Simulation summary

| Crystal | Space group | Case | Functional | Remark | Result |
|---|---|---|---|---|---|
| m-HfO2 | - | complex of a Cu interstitial and Sn substituting for Hf, charge 0, spin 1/2, about C1 symmetry, nucleus: O with 1 Cu at 2.03 Å and 3 Hf at 2.12 to 2.18 Å, 2.58 Å from the atom with the most spin | HSE06 | this charge is never the stable one | p-orbital spin population in the atom's PAW sphere 0.063 electrons |
| ordered Hf0.5Zr0.5O2 | Pc | Ag substituting for Hf, polar orthorhombic phase, Hf and Zr in alternate (001) planes, charge +1, spin 1, about C1 symmetry, nucleus: O with 2 Zr at 2.10 to 2.11 Å, 1 O at 2.19 Å and 1 Hf at 2.67 Å, 4.67 Å from the atom with the most spin | HSE06 | a lower, rearranged state exists | p-orbital spin population in the atom's PAW sphere 0.494 electrons |
| zircon-type ZrSiO4 | - | La substituting for Zr, charge 0, spin 1/2, about C1 symmetry, nucleus: O with 1 Si at 1.59 Å, 1 Zr at 2.13 Å and 1 La at 2.46 Å, 2.43 Å from the atom with the most spin | HSE06 | the defect's images may have set the spin's place | p-orbital spin population in the atom's PAW sphere 0.077 electrons |
| beta-Si3N4 | - | complex of Ti substituting for Si and a Si-on-N antisite, charge 0, spin 1/2, on the N site with 3 Si at a mean 1.73 Å, about Cs symmetry, nucleus: N with 3 Si at 1.75 to 1.85 Å and 1 Ti at 2.35 Å, 2.35 Å from the atom with the most spin | HSE06 | - | p-orbital spin population in the atom's PAW sphere -0.006 electrons |
| quartz (SiO2) | P3221 | complex of a Li interstitial and N substituting for O, charge +1, spin 1/2, about C1 symmetry, nucleus: O with 2 Si at 1.60 to 1.62 Å, 2.67 Å from the atom with the most spin | HSE06 | - | p-orbital spin population in the atom's PAW sphere 0.023 electrons |
| Hf1 O4 Si1 | I41/amd | Co substituting for Hf, charge +1, spin 3, about C1 symmetry, nucleus: O with 1 Si at 1.72 Å and 1 Hf at 2.41 Å, 2.34 Å from the atom with the most spin | HSE06 | a lower, rearranged state exists; the ground state is unsure | p-orbital spin population in the atom's PAW sphere 0.699 electrons |
| anatase TiO2 | - | complex of Y substituting for Ti and Al substituting for Ti, charge -1, spin 1/2, about Cs symmetry, nucleus: Ti with 6 O at 1.83 to 2.16 Å, 2.16 Å from the atom with the most spin | HSE06 | this charge is never the stable one | p-orbital spin population in the atom's PAW sphere -0.003 electrons; d-orbital spin population in the atom's PAW sphere -0.017 electrons |
| Mg1 O1 | - | complex of a H interstitial and Sc substituting for Mg, charge +1, spin 1/2, about C3v symmetry, nucleus: O with 1 H at 1.74 Å and 6 Mg at 2.09 to 2.19 Å, 1.74 Å from the atom with the most spin | HSE06 | this charge is never the stable one | p-orbital spin population in the atom's PAW sphere 0.137 electrons |
| alpha-Al2O3 | R-3c | Hg on Al's site, charge +1, spin 1, about C3 symmetry, nucleus: O with 4 Al at 1.86 to 1.98 Å, 4.74 Å from the atom with the most spin, mean of 3 alike | HSE06 | - | p-orbital spin population in the atom's PAW sphere 0.021 electrons |
| rutile GeO2 | P42/mnm | complex of a Ge monovacancy and As substituting for Ge, charge -2, spin 1/2, about C1 symmetry, nucleus: O with 3 Ge at 1.87 to 1.91 Å, 2.67 Å from the atom with the most spin | HSE06 | - | p-orbital spin population in the atom's PAW sphere 0.014 electrons |
| Ga1 N1 | - | complex of S substituting for N and Cd substituting for Ga, charge +1, spin 1/2, about C1 symmetry, nucleus: N with 3 Ga at 1.94 to 1.95 Å and 1 Cd at 2.21 Å, with the most spin | HSE06 | - | p-orbital spin population in the atom's PAW sphere 0.338 electrons |
| Al1 N1 | - | complex of a H interstitial and Mg substituting for Al, charge +1, spin 1/2, about Cs symmetry, nucleus: N with 4 Al at 1.88 to 1.90 Å, 2.93 Å from the atom with the most spin | HSE06 | - | p-orbital spin population in the atom's PAW sphere 0.047 electrons |
| monoclinic ZrO2 | P21/c | C on O's site next to Sr on Zr's site, charge +1, spin 1/2, on the O site with 3 Zr at a mean 2.09 Å, about C1 symmetry, nucleus: O with 1 C at 1.44 Å and 4 Zr at 2.24 to 2.71 Å, 1.44 Å from the atom with the most spin | HSE06 | this charge is never the stable one | p-orbital spin population in the atom's PAW sphere 0.028 electrons |
| hexagonal La2O3 | P-3m1 | Al on La's site next to interstitial O, charge +1, spin 1/2, about C1 symmetry, nucleus: O with 4 La at 2.36 to 2.41 Å and 1 O at 2.71 Å, 2.71 Å from the atom with the most spin | HSE06 | - | p-orbital spin population in the atom's PAW sphere 0.031 electrons |
| O1 Zn1 | - | complex of Si substituting for Zn and Cu substituting for Zn, charge +2, spin 1/2, about C1 symmetry, nucleus: O with 1 Cu at 1.88 Å and 3 Zn at 1.98 to 2.00 Å, 1.88 Å from the atom with the most spin | HSE06 | - | p-orbital spin population in the atom's PAW sphere 0.051 electrons |
| cubic Y2O3 | Ia-3 | Al on Y's site next to Ge on Y's site, charge 0, spin 1/2, on the Y site with 6 O at a mean 2.28 Å and the Y site with 6 O at a mean 2.28 Å, about C1 symmetry, nucleus: O with 3 Y at 2.16 to 2.23 Å, 2.63 Å from the atom with the most spin | HSE06 | this charge is never the stable one | p-orbital spin population in the atom's PAW sphere 0.048 electrons |